| formula | symmetry | system | theory | remark | result |
|---|---|---|---|---|---|
| MnAu2Ga | Fm-3m | neutral Ga vacancy, 32-atom cell | DFT (r2SCAN) | - | mean outward shift of the defect site's first shell of neighbours -0.081 Å; largest shift of a host atom 0.081 Å |
| (10-10) CuCoRu surface | P-3m1, no. 164 | 6.7 Å thick film | hybrid DFT (HSE06) | doubtful: the run may have ended in a false, metastable or unconverged electronic or spin state | density of states within about 0.2 eV of the Fermi level 0.381 states/eV per atom; spin polarisation near the Fermi level -13.55 % |